{"formula": "amorphous SiO2 film surface with an areal OH density of 4.1/nm²", "case": "MoOF4 adsorbed on a full inhibitor layer of acetic acid (bound by AcOH + OH* → C2H3O2* + H2O; 3.4 per nm²), 1.45 nm² supercell", "xc": "transition-state theory on rev-vdW-DF2//r²SCAN+rVV10", "remark": "not checked against measurements; one patch of a glass that a learned potential made; the slab has a lower form; with estimated vibrations", "Arrhenius desorption activation energy of the intact molecule at 400 °C [eV]": 0.86, "log10 of the rate constant for non-dissociative desorption in s⁻¹ at 250 °C": 9.6, "log10 of the rate constant for non-dissociative desorption in s⁻¹ at 400 °C": 11.5, "log10 of the rate constant for non-dissociative desorption in s⁻¹ at 550 °C": 12.6}